Calculated properties

At the rev-vdW-DF2 level, Bi2STe2 in R3m shows a formation enthalpy of -0.32 eV per atom.
According to LDA, GaAlP2 in P-4m2 has an atomic volume of 20.1 Å^3/atom.
At the PET-OMat-S (machine-learned potential) level, Co3Fe4MnPt2 in Pm shows a compression modulus of 186 GPa.
At the HSE06@PBE level, smithsonite (ZnCO3) in R-3c (-1% biaxial strain in the (10-10) plane) shows a calculated E_g^dir of 6.669 eV.
According to PET-OMat-S+D3(BJ) (machine-learned potential), Ga2SeTe in P-6m2 has an atomic volume of 27.2 Å^3/atom.
According to PBE, bcc elemental magnesium (remark: doubtful) has an avg. NN distance r_NN of 3.094 Å and an average nearest-neighbor distance at the 6-coordinate Mg site of 3.094 Å.
At the PBE level, cesium lithium lanthanum chloride in P4/mmm (biaxially strained by -1% in the (001) plane) shows a lattice constant a of 7.512 Å, a c lattice constant of 5.657 Å, a mass density of 3.248 g/cc, an avg. NN distance r_NN of 2.882 Å, a minimum first-shell coordination distance d_min of Cs of 3.756 Å and a distance from cesium to the furthest atom in its first coordination sphere of 3.881 Å. When Cs2LiLaCl6 (elpasolite, Fm-3m) is measured, the density is 3.3 g/cm³ (single crystal, Ce-doped).
At the PBE level, trigonal tellurium shows a lattice constant a of 4.516 Å, a c lattice constant of 5.954 Å, a mass density of 6.045 g/cc, an avg. NN distance r_NN of 2.891 Å, a minimum first-shell coordination distance d_min of Te of 2.891 Å and a distance from tellurium to the furthest atom in its first coordination sphere of 2.891 Å. When it is measured, a = 4.457, c = 5.929 Å (trigonal, 300 K) and the density is 6.24 g/cm³ (hexagonal-rhombohedral, 293 K).
According to r2SCAN, N6TaW5 in P3m1 (constrained to the TaNb5N6 lattice) has a D(E) averaged from about 0.4 eV below to about 0.4 eV above E_F of 0.706 states/eV per atom.
At the PBE+D3(BJ) level, ReSSe in P-6m2 shows a D(E) averaged from about 0.2 eV below to about 0.2 eV above E_F of 0.833 states/eV per atom.
At the PBEsol level, NbRu in P4/mmm (+0.5% uniaxial strain along [110]) (remark: without LO-TO splitting) shows a maximum zone-center phonon frequency (no LO-TO splitting) of 159 cm-1.
According to r2SCAN+D4, Au2Cu in P-3m1 (+1.5% biaxial strain in (0001), no Poisson relaxation) has a D(E) averaged from about 0.2 eV below to about 0.2 eV above E_F of 0.276 states/eV per atom and an average Fermi velocity of 11.96 10⁵ m/s.
At the LDA+U level, PbVO3 in P4mm shows a total magnetic moment per atom of 0.00 Bohr magnetons per atom.
At the LDA level, O6Pb2SnTi in Fm-3m (6 GPa) shows a CBM effective mass of 0.26 m₀.
At the LDA level, Cd6SeSTe4 in P3 (+2.4% uniaxial strain along [1-100]) shows an atomic volume of 30.7 Å^3/atom.
At the PBE+D3(BJ) level, Hf4Se10Zr in P-3m1 (biaxially strained by +2.4% in the (0001) plane) shows an atomic volume of 25.2 Å^3/atom.
At the PET-OMAD-S (machine-learned potential) level, B3Ga4P7 in Cm (uniaxial strain ε = +1.5% along [001]) shows an atomic volume of 16.1 Å^3/atom.
According to PBE, CdS2Se2Zn3 in P3m1 (constrained to the MgZn3S2Se2 lattice) has an avg. NN distance r_NN of 2.417 Å and an average nearest-neighbor distance at the 4-coordinate Cd site of 2.566 Å.
At the rVV10 level, antimony dioxide in P4_2/mnm (constrained to the BiO2 lattice) shows a D(E) averaged from about 0.2 eV below to about 0.2 eV above E_F of 0.359 states/eV per atom.
At the MACE-MPA-0 (machine-learned potential) level, SnSiS4 in P-3m1 shows a formation enthalpy of 0.04 eV per atom.
According to PW91, Bi2Se in P-3m1 (+3% biaxial strain in (10-10), no Poisson relaxation) (remark: doubtful) has a D(E) averaged from about 0.4 eV below to about 0.4 eV above E_F of 0.486 states/eV per atom.
At the PBEsol level, iron(III) borate in R-3c (constrained to the ScBO3 lattice) shows an avg. NN distance r_NN of 1.539 Å and an average nearest-neighbor distance at the 6-coordinate Fe site of 2.111 Å.
According to r2SCAN, Hf4ZrCN4 in Imm2 (-1.6% biaxial strain in the (001) plane) has an atomic volume of 11.5 Å^3/atom.
According to r2SCAN, FePt3 in Pm-3m (constrained to the Co3Fe lattice) has a calculated electronic band gap of 0.00 eV.
At the LDA level, Br6K2PbSn in P4/m (4 GPa) shows a lattice constant a of 7.436 Å, a c lattice constant of 5.569 Å, a mass density of 4.765 g/cc and an avg. NN distance r_NN of 2.869 Å.
According to PBE, MoNb3W2 in P3m1 (uniaxial strain ε = +1.6% along [11-20]) has an average lateral strain of -0.563 %.
At the rev-vdW-DF2 level, MoReS4 in Cm shows a formation enthalpy of -0.73 eV per atom.
According to PBEsol, SiSn in Cm (+2% biaxial strain in (100), no Poisson relaxation) has a D(E) averaged from about 0.2 eV below to about 0.2 eV above E_F of 0.062 states/eV per atom, an E_strained − E_unstrained of 9.137 meV/atom and an average of the two in-plane principal stresses (tension taken as positive) of 2.653 GPa.
According to HSE06@PBE, BaCaHf2O6 in P4/mmm (constrained to the BaPbHf2O6 lattice) has a calculated E_g^dir of 5.749 eV.
According to PBEsol+D3(BJ), AlGaInP3 in Cm (1 GPa) (remark: doubtful) has a CBM effective mass of 0.34 m₀.
According to MACE-MPA-0 (machine-learned potential), GeSi3 in Pm (-4.5% biaxial strain in the (001) plane) has an atomic volume of 19.7 Å^3/atom.
According to PBE, tetranickel nitride in P-43m (+2% biaxial strain in (001), no Poisson relaxation) has a D(E) averaged from about 0.2 eV below to about 0.2 eV above E_F of 0.975 states/eV per atom, an E_strained − E_unstrained of 9.147 meV/atom and an average of the two in-plane principal stresses (tension taken as positive) of 6.396 GPa.